{"formula": "amorphous In-Ga-Zn oxide (In:Ga:Zn = 1:3:2)", "case": "O atom (bonded to 2 In and 1 Ga at 1.80 to 2.09 Å), defect-free, quenched sample 4", "xc": "DFT (r2SCAN)", "remark": "such values missed their lab check; a learned potential made the glass", "electric quadrupole coupling constant C_Q of the O-17 nucleus [MHz]": 4.39, "quadrupolar asymmetry parameter ηQ": 0.23}
{"formula": "surface step CH₃NCH(ads) → CH₂NCH(ads) + H(ads) on CsCl-structured RuSi(110) with mixed Ru/Si termination", "xc": "r²SCAN+rVV10//rev-vdW-DF2", "remark": "the same calculation in rev-vdW-DF2 missed its lab check", "forward activation barrier from the adsorbed reactant [eV]": 1.16}
{"formula": "amorphous-phase InGaZnO₄", "case": "In atom (bonded to 6 O; 2.65 Å from the defect) at interstitial H (charge +1; as a hydroxyl; nearest metals In at 2.4 Å, In at 2.7 Å, Zn at 2.8 Å, Ga at 2.8 Å and In at 2.9 Å)", "xc": "HSE06 on r²SCAN geometries", "remark": "such values missed their lab check, which had only other elements; a learned potential made the glass", "¹¹⁵In nuclear quadrupole coupling constant (C_Q) [MHz]": 159}
{"formula": "elementary step SiIOC(CH₃)(CHC(CH₃)(O))* → acac* + SiI* over the Ni/Si-terminated NiSi(111) slab", "case": "acac: acetylacetonate", "xc": "rev-vdW-DF2", "remark": "this method missed its lab check; the barrier may be too low, as DFT didn't follow the whole path", "forward activation barrier from the adsorbed reactant [eV]": 0.53}
{"formula": "magnesium aluminium oxide spinel", "case": "interstitial As atom (Asᵢ)", "xc": "DFT (r2SCAN)", "remark": "the spin is unsure; a lower state may be missing; the guest may have taken a host atom's site", "number of unpaired electrons in the -3 charge state": 0.0}
{"formula": "gaseous WBr2", "case": "name: tungsten dibromide", "xc": "binary-encounter-Bethe (BEB) theory on Hartree-Fock orbitals with an ωB97M-V threshold", "remark": "not checked against measurements; Hartree-Fock's electronic state may differ from DFT's", "total electron-impact ionization cross section Q_ion(70 eV) [Å²]": 12.9, "total electron-impact ionization cross section Q_ion(100 eV) [Å²]": 12.1, "total electron-impact ionization cross section Q_ion(200 eV) [Å²]": 9.23, "total electron-impact ionization cross section Q_ion(500 eV) [Å²]": 5.25, "total electron-impact ionization cross section Q_ion(1000 eV) [Å²]": 3.14}
{"formula": "NH* → H* + N* on Rh(211)", "xc": "optB88-vdW//rev-vdW-DF2", "remark": "the same calculation in rev-vdW-DF2 missed its lab check", "forward activation barrier from the adsorbed reactant [eV]": 1.11}
{"formula": "gaseous CoCp(CO)(NH3)", "xc": "PBE0-D3(BJ)", "remark": "a ground state's spin is unsure", "dipole moment [D]": 4.83, "ε_HOMO [eV]": -4.84, "calculated HOMO-LUMO energy gap [eV]": 3.96, "ZPVE [kJ/mol]": 338.5, "standard absolute molar entropy, 298 K [J/(mol K)]": 441, "wavenumber of the strongest IR-active mode in the harmonic approximation [1/cm]": 2075}
{"formula": "reaction 19/6 NiAl(s) + NiCl2(g) → 5/6 Ni5Al3(s) + 2/3 AlCl3(s)", "xc": "RPBE//rev-vdW-DF2", "remark": "this method missed its lab check, putting depositions too far uphill", "ZPE-uncorrected reaction energy (electronic energies only) [eV]": -2.56, "reaction Gibbs energy at 200 °C with all gaseous species at partial pressures of 1 bar [eV]": -1.48, "reaction Gibbs energy at 300 °C with all gaseous species at partial pressures of 1 bar [eV]": -1.27, "reaction Gibbs energy at 400 °C with all gaseous species at partial pressures of 1 bar [eV]": -1.06}
{"formula": "amorphous Si₃N₄ surface with 4.3 NH₂ nm⁻² and 4.3 NH nm⁻²", "case": "tetrakis(dimethylamido)hafnium adsorbed on a full inhibitor layer of acetic acid (bound by AcOH + NH2* → C2H3O2* + NH3; 4.3 per nm²), less one molecule per cell,, 1.16 nm² cell, gas at 10 Pa", "xc": "transition-state theory on r²SCAN+rVV10", "remark": "not checked against measurements; one patch of a glass that a learned potential made; the slab has a lower form; with estimated vibrations", "log10 of the equilibrium fractional coverage by the intact molecule at 250 °C, ignoring reactions": -7.1}
{"formula": "4H-SiC", "sg": "P63mc", "case": "O on C's site next to a vacancy of C, 4H polytype, charge 0, on the C site with 4 Si at 1.89 Å and the C site with 4 Si at 1.88 to 1.90 Å, atom: C with 4 Si at 1.85 to 1.92 Å, 3.0 Å from the defect", "xc": "DFT (r2SCAN)", "remark": "the vacancy's electrons may be shared out unevenly", "C Bader charge q (ground state) [e]": -2.72, "shift in the QTAIM atomic charge of C from its value in the defect-free crystal [e]": 0.01}
{"formula": "O-precovered Ir(211) (5.5 O per nm²) with adsorbed CHC", "case": "1.09 nm² cell", "xc": "RPBE//rev-vdW-DF2", "remark": "the same calculation in rev-vdW-DF2 missed its lab check on clean surfaces", "formation energy with CH₄(g) and H₂(g) as reference states [eV]": 2.56, "ΔE_ads relative to the clean surface (positive = weaker adsorption) [eV]": 0.31}
{"formula": "normal-density amorphous SiO₂ generated by bond switching", "case": "one Kr atom, at one cell's bottleneck, in a ring of 8 Si and 8 O atoms, centred 2.04 Å from the nearest atom of the undisturbed glass, closest contact Kr to O 2.70 Å, at the transition state", "xc": "r²SCAN+rVV10", "remark": "the glass is a bond-switching model", "maximum guest harmonic frequency in the frozen-host approximation [1/cm]": 190, "2nd largest harmonic wavenumber of the guest species with the host immobilized [1/cm]": 90}
{"formula": "gas-phase reaction Hf(OMe)3(OiPr) → Hf(OH)(OMe)3 + propene", "xc": "transition-state theory on ωB97M-V//PBE0-D3(BJ)", "remark": "not checked against measurements", "log10 k∞ (s⁻¹) at 200 °C": -16.2, "log10 k∞ (s⁻¹) at 300 °C": -11.0, "log10 k∞ (s⁻¹) at 400 °C": -7.3}
{"formula": "electron-induced dipolar dissociation (DD) of an isolated Sr(O₂CH) molecule into Sr⁺ and [O₂CH]⁻", "xc": "CCSD(T)//ωB97X-D3(BJ)", "remark": "not checked against measurements", "thermodynamic threshold energy at 0 K [eV]": 6.90}
{"formula": "chlorine-passivated Si(100)-2×1 surface with a single Cl on every dimer atom", "case": "surface Si atom (bonded to 3 Si, and to F of the adsorbate; 3.2 Å below the adsorbate-free surface's top heavy atom) beside reacted NF3 (split into N (on Si) and 3 × F (on Si)), coverage 0.85 per nm²", "xc": "r²SCAN ΔSCF on r²SCAN+rVV10 geometries", "remark": "other products may be lower", "Si 2p3/2 binding energy (referenced to the vacuum level of the adsorbate-free surface, calibrated to one measured line) [eV]": 106.11, "silicon 2p3/2 core-electron binding energy shift (ΔCEBE) from the same level in the substrate [eV]": 1.19, "initial-state term of ΔEB(Si 2p3/2) relative to the substrate line [eV]": 0.86, "Si 2p3/2 final-state shift vs. the substrate line [eV]": 0.33}